First-principles data

rhombohedral Cs2Cu3IrF12 (R-3m, #166); r²SCAN; mean electron effective mass 11.00 m_e
monoclinic KPuO(PO4) (C2/c, #15); r²SCAN; sizes of spin moments (with spin-orbit coupling, Pu) 3.30 μB; net spin moment (with spin-orbit coupling) 3.86 μB per formula unit
half-Heusler DyNiBi; r²SCAN; mean Bader charge (Dy) 1.50 e; mean Bader charge (Ni) -0.76 e; mean Bader charge (Bi) -0.74 e
Ho3TaO7 (C2221); r²SCAN (remark: 4f levels left out); energy above hull 0.0 meV/atom; density 9.09 g/cm³; formation energy with spin-orbit coupling -3.743 eV/atom
YCrSe3 (Pnma); r²SCAN shifted to the HSE06 gap; computed onset above band gap 0.51 eV; onset of direct absorption at 10 per μm 1.72 eV; direct absorption at 589 nm 22 per μm; efficiency of an ideal solar cell 0.5 μm thick by direct absorption 18.4 %
cubic Mn2FeCo (F-43m, #216); r²SCAN + spin-orbit coupling; spin magnetisation 0.99 T
orthorhombic CsCuS (Cmcm, #63); r²SCAN+rVV10; hole mass (along c) 0.24 m_e; hole mass (along a) 5.3 m_e; hole mass (along b) 38 m_e
orthorhombic Nb2V3Mo3 (Immm, #71); r²SCAN; formation energy -0.07 eV/atom
tetragonal VCrPd6 (P4/mmm, #123); r²SCAN; plasma frequency 3.65 eV; rms Fermi velocity 2.69 ×10⁵ m/s; resistivity times mean free path 11.4 ×10⁻¹⁶ Ω m²; lowest plasma frequency 3.01 eV; highest plasma frequency 3.94 eV; resistivity times mean free path along best axis 9.84 ×10⁻¹⁶ Ω m²
orthorhombic TiGeTe3 (Pnma, #62); r²SCAN+rVV10; volume 29.2 Å³/atom
tetragonal SrIn6Ga2 (P4/mmm, #123); r²SCAN; width of hyperbolic range 0.00 eV; mean interband ε2 from 800 to 2500 nm 72
cubic ScW2 (Fd-3m, #227); r²SCAN; states at the Fermi level 1.03 per eV per atom